Calculated properties

Crystal  System  Method  Remark  Segregation energy from the film's middle (negative if favorable) [eV per Nd]
a free-standing (001) film of 6 cation layers cut from polar orthorhombic (Pca21) HfO2  polar axis c, 1×2 cell, with 2 × (OH⁻ added on the positive face and H⁺ added on the negative face), doped with 2 Nd for Hf and 1 O vacancy per 52 Å² cell, dopants in the outermost cation layer at the polarization's negative face  PBEsol on r2SCAN+rVV10 geometries  the same calculation in r2SCAN+rVV10 missed its lab check; the doped film is only metastable with the dopants in the middle  -0.532